Q: What does DFT-r2SCAN give for a neutral iridium-site vacancy (V_Ir) (next to 4 Fe, 6 Ir and 2 Rh) in FeIr₂Rh [Pmm2, orthorhombic] (relative to the pure elements, supercell of 32 atoms) (remark: not the ground state; doubtful)?
A: The defect formation enthalpy ΔH_f is 2.07 eV.